DFT results

[PET-OMAD-S (machine-learned potential)] ZrTi5 (P-62m): volume = 17.7 Å³ per atom
[r²SCAN] MgIr4NiGa2 (P4/mmm), neutral Ga vacancy (site 2 of 2), 32-atom cell, from the pure elements: defect formation energy = 3.87 eV
[HSE06] LiTaRuSi (No. 216), neutral silicon vacancy (V_Si), periodic cell with 32 atoms: computed gap between filled and empty levels = 0.000 eV
[HSE06] Sr2Pd2Bi3(100) slab (No. 12), slab thickness = 5.3 Å (remark: doubtful): work function = 2.65 eV